{"compound": "bridgmanite (MgSiO3)", "space_group": "Pnma", "method": "evGW0", "calculated band gap [eV]": 9.8, "expt.": "MgSiO3 (enstatite, Pbca): band gap 8.8 eV (300 K, normal-incidence specular reflectance)"}
{"compound": "ZrAs2O7", "space_group": "P21/c, No. 14", "system": "neutral vacancy on the O sublattice (V_O), μ_O at the O-rich limit", "method": "r2SCAN", "formation energy [eV]": 2.3}
{"compound": "Hf impurity in Rh at 735 °C", "method": "PBEsol barriers and modes in the five-frequency model", "log10 of the solute's D in cm²/s": -20.84}
{"compound": "LiOH", "space_group": "P4/nmm", "method": "DD-r2SCANH", "calculated band gap [eV]": 9.1}
{"compound": "RbGaTe2", "space_group": "I4/mcm, No. 140", "method": "HSE06", "calculated least direct gap [eV]": 1.92}
{"compound": "cubic TiP2O7", "space_group": "Pa-3, No. 205", "method": "r2SCAN", "formation energy [eV per atom]": -2.7}
{"compound": "Mg2HfNb6O11", "space_group": "P-3m1, No. 164", "method": "r2SCAN", "formation energy [eV per atom]": -2.7}
{"compound": "Ca8H", "space_group": "Fm-3m, No. 225", "method": "r2SCAN", "magnetic moment [μB per atom]": 0.0}
{"compound": "CsTh3Sb4", "space_group": "R-3m, No. 166", "method": "PBE", "volume [Å³ per atom]": 37}
{"compound": "Ag3RhCl6", "space_group": "P21/c, No. 14", "method": "r2SCAN", "formation energy [eV per atom]": -0.7}
{"compound": "PbLa2F2", "space_group": "P-3m1, No. 164", "method": "r2SCAN", "volume [Å³ per atom]": 25}
{"compound": "Pb2BiF7", "space_group": "Imm2, No. 44", "method": "r2SCAN", "density [g/cm³]": 8.25, "energy above competing phases [meV/atom]": 69, "cohesive energy [eV/atom]": 3.94}